Calculated properties

Task: estimate the r²SCAN result for the 119Sn Mössbauer spectrum of TiTaSnC (space group P6̄m2).
Answer: mean isomer shift against CaSnO3 or SnO2 1.95 mm/s

Task: estimate the r²SCAN result for the 119Sn Mössbauer spectrum of Ca₂NiRhSn₄ (space group Amm2).
Answer: mean isomer shift against CaSnO3 or SnO2 1.93 mm/s

Q: What does r²SCAN give for the 119Sn Mössbauer spectrum of Ca2Rh4GaSn3 (space group P-4m2)?
A: The mean isomer shift against CaSnO3 or SnO2 is 1.69 mm/s.

Task: estimate the r2SCAN+rVV10 result for the 119Sn Mössbauer spectrum of Sn3SbTe2 (space group I4mm).
Answer: mean isomer shift against CaSnO3 or SnO2 3.10 mm/s

Q: What does r²SCAN give for the 119Sn Mössbauer spectrum of Ba₂AgIn₃Sn₄ (space group P4̄m2)?
A: The mean isomer shift against CaSnO3 or SnO2 is 2.22 mm/s.

Q: What does r²SCAN give for the 119Sn Mössbauer spectrum of LaNiPtSn₂ (space group P2₁/m)?
A: The mean isomer shift against CaSnO3 or SnO2 is 1.65 mm/s.

Task: estimate the r²SCAN result for the 119Sn Mössbauer spectrum of Pr₅Sn₄ (space group Pnma).
Answer: mean isomer shift against CaSnO3 or SnO2 1.90 mm/s

Task: estimate the r²SCAN result for the 119Sn Mössbauer spectrum of Y2Pd3AgSn4 (space group P-4m2).
Answer: mean isomer shift against CaSnO3 or SnO2 1.67 mm/s

Task: estimate the r²SCAN result for the 119Sn Mössbauer spectrum of ZrPd₁₅Sn₄ (space group P4/mmm).
Answer: mean isomer shift against CaSnO3 or SnO2 1.71 mm/s

Task: estimate the r²SCAN result for the 119Sn Mössbauer spectrum of ZrFe₆Sn₆ (space group P6/mmm).
Answer: mean isomer shift against CaSnO3 or SnO2 1.73 mm/s

Q: What does r²SCAN give for the 119Sn Mössbauer spectrum of Nd₃Mn₄Sn₄ (space group Immm)?
A: The mean isomer shift against CaSnO3 or SnO2 is 1.71 mm/s.

Task: estimate the r2SCAN+rVV10 result for the 119Sn Mössbauer spectrum of TlInSn2Br6 (space group R3).
Answer: mean isomer shift against CaSnO3 or SnO2 3.78 mm/s

Q: What does r²SCAN give for the 119Sn Mössbauer spectrum of LaAu₃Sn₂ (space group Immm)?
A: The mean isomer shift against CaSnO3 or SnO2 is 1.99 mm/s.

Task: estimate the r²SCAN result for the 119Sn Mössbauer spectrum of La2CePt3Sn3 (space group Amm2).
Answer: mean isomer shift against CaSnO3 or SnO2 1.83 mm/s

Q: What does r²SCAN give for the 119Sn Mössbauer spectrum of Y3RuSn3 (space group C2/m)?
A: The mean isomer shift against CaSnO3 or SnO2 is 1.80 mm/s.

Q: What does r2SCAN+rVV10 give for the 119Sn Mössbauer spectrum of AgSn₃Se₆ (space group R3)?
A: The mean isomer shift against CaSnO3 or SnO2 is 1.96 mm/s.